Computed values

Q: What does DFT (r2SCAN) give for rhombohedral Ba3 Bi2 O8 in R-3m, no. 166?
A: The average electron effective mass is 0.40 m_0.

Task: estimate the r2SCAN+U result for CaCo(SeO4)2 in R-3.
Answer: linear pressure coefficient of E<sub>g</sub> 6.8 meV/GPa, theoretical derivative of the band gap with respect to ln V -0.44 eV, theoretical rate of change of the minimum vertical gap with the natural logarithm of volume 0.10 eV, logarithmic derivative of the magnetic moment with respect to volume -0.01 and K 65.0 GPa

Q: What does DFT (r2SCAN) give for NiPd4Pt in C2/m?
A: The DOS(E<sub>F</sub>) is 1.01 per eV per atom.

Q: What does DFT (r2SCAN) give for LaSc3 in P-6m2?
A: The elastic tensor component C<sub>11</sub> is 77.2 GPa, the elastic tensor component C<sub>12</sub> is 29.7 GPa, the elastic tensor component C<sub>13</sub> is 28.0 GPa, the elastic tensor component C<sub>33</sub> is 72.5 GPa and the elastic tensor component C<sub>44</sub> is 17.7 GPa.